First-principles data

- Ba<sub>2</sub>YbCmO<sub>6</sub> in Fm-3m, No. 225: r2SCAN shifted to the HSE06 gap refractive index at 589 nm 1.15
- CsPu3F9 in Amm2: r2SCAN shifted to the HSE06 gap refractive index at 589 nm 0.97, direct absorption at 589 nm 13 per μm
- Rb<sub>2</sub>Cu<sub>3</sub>Br<sub>8</sub> in P-1, No. 2: r2SCAN+rVV10 shifted to the HSE06 gap refractive index at 589 nm (at 28° from b) 2.15, refractive index at 589 nm (at 52° from c) 2.45, refractive index at 589 nm (at 43° from a) 2.83
- KFeVS<sub>3</sub> in P2<sub>1</sub>/m, No. 11: r2SCAN shifted to the HSE06 gap refractive index at 589 nm (nearly perpendicular to the bc plane) 2.35, refractive index at 589 nm (along b) 3.27, refractive index at 589 nm (at 4° from c) 3.95
- FeCl6 in P-1: r2SCAN+U+rVV10 shifted to the HSE06 gap refractive index at 589 nm 2.57, birefringence at 589 nm 1.787
- BaRuO3 in P3m1: r2SCAN shifted to the HSE06 gap refractive index at 589 nm 1.68
- monoclinic Rb2RuF8 in C2/m, no. 12: r2SCAN shifted to the HSE06 gap refractive index at 589 nm (at 20° from a) 1.52, refractive index at 589 nm (at 43° from c) 1.64
- Pa(SO4)2I in P-3m1: r2SCAN shifted to the HSE06 gap with spin–orbit coupling refractive index at 589 nm 1.96
- C24H14F12N4O8Rh2 in P-1: r2SCAN+rVV10 shifted to the HSE06 gap refractive index at 589 nm 1.15
- Ag<sub>3</sub>VCl<sub>2</sub>F<sub>6</sub> in C2/m, No. 12: r2SCAN shifted to the HSE06 gap refractive index at 589 nm 1.19
- CuCr<sub>3</sub>O<sub>8</sub> in C2/m, No. 12: r2SCAN+U shifted to the HSE06 gap refractive index at 589 nm (at 38° from a) 2.32, refractive index at 589 nm (along b) 2.55, refractive index at 589 nm (at 35° from c) 2.63
- SrTe<sub>2</sub> in C2/c, No. 15: r2SCAN+rVV10 shifted to the HSE06 gap refractive index at 589 nm 1.74
- Y<sub>3</sub>ZrO<sub>6</sub> in R-3, No. 148: r2SCAN shifted to the HSE06 gap refractive index at 589 nm 1.75
- C<sub>13</sub>H<sub>3</sub>BBr<sub>6</sub>F<sub>2</sub>N<sub>2</sub>S in P-1, No. 2: r2SCAN+rVV10 shifted to the HSE06 gap refractive index at 589 nm 3.21
- Ba2SrCu3F14 in C2/c: r2SCAN shifted to the HSE06 gap refractive index at 589 nm 0.76
- AgV<sub>3</sub>O<sub>8</sub> in C2/m, No. 12: r2SCAN shifted to the HSE06 gap refractive index at 589 nm 2.26
- RaGdFe<sub>2</sub>O<sub>5</sub> in P4/mmm, No. 123: r2SCAN+U shifted to the HSE06 gap refractive index at 589 nm 1.74
- K2CrF8 in C2/m: r2SCAN shifted to the HSE06 gap refractive index at 589 nm (at 17° from a) 1.63, refractive index at 589 nm (at 41° from c) 1.72
- K<sub>2</sub>YNb<sub>6</sub>Cl<sub>18</sub> in R-3, No. 148: r2SCAN shifted to the HSE06 gap refractive index at 589 nm 2.03
- monoclinic K2HfSnTe4 in P2/m, no. 10: r2SCAN+rVV10 shifted to the HSE06 gap refractive index at 589 nm 2.64
- NaCuSe<sub>2</sub> in Pnnm, No. 58: r2SCAN shifted to the HSE06 gap refractive index at 589 nm 3.32
- LaCeAg2O2Se2 in P4mm: r2SCAN shifted to the HSE06 gap refractive index at 589 nm (across c) 2.47, refractive index at 589 nm (along c) 2.48
- BaF<sub>4</sub> in P2<sub>1</sub>/m, No. 11: r2SCAN shifted to the HSE06 gap refractive index at 589 nm 2.26, Abbe number 4.5
- Cu<sub>3</sub>(P<sub>2</sub>O<sub>7</sub>)<sub>2</sub> in P-1, No. 2: r2SCAN shifted to the HSE06 gap refractive index at 589 nm 1.75, direct absorption at 589 nm 12 per μm
- SrYMnS<sub>4</sub> in P-1, No. 2: r2SCAN shifted to the HSE06 gap refractive index at 589 nm (at 15° from c) 2.29, refractive index at 589 nm (at 31° from b) 2.67, refractive index at 589 nm (nearly perpendicular to the bc plane) 2.99
- CrPaRuO<sub>6</sub> in P-31c, No. 163: r2SCAN+U shifted to the HSE06 gap refractive index at 589 nm 1.70
- Rb2IBr3 in P42/nmc: r2SCAN+rVV10 shifted to the HSE06 gap refractive index at 589 nm 2.99, birefringence at 589 nm 4.018
- CsYFeS<sub>3</sub> in P2<sub>1</sub>/m, No. 11: r2SCAN+rVV10 shifted to the HSE06 gap refractive index at 589 nm (at 27° from a) 2.03, refractive index at 589 nm (at 47° from b) 2.28, refractive index at 589 nm (at 43° from b) 2.95
- Rb<sub>3</sub>KCu<sub>2</sub>F<sub>9</sub> in P-3m1, No. 164: r2SCAN shifted to the HSE06 gap refractive index at 589 nm 1.22
- Na2LiRhH4 in Cmcm: r2SCAN shifted to the HSE06 gap refractive index at 589 nm 1.92
- BaLaMnTe<sub>4</sub> in P2<sub>1</sub>/m, No. 11: r2SCAN+rVV10 shifted to the HSE06 gap refractive index at 589 nm 2.60
- In<sub>2</sub>(BF<sub>4</sub>)F in Cm, No. 8: r2SCAN+rVV10 shifted to the HSE06 gap refractive index at 589 nm 2.31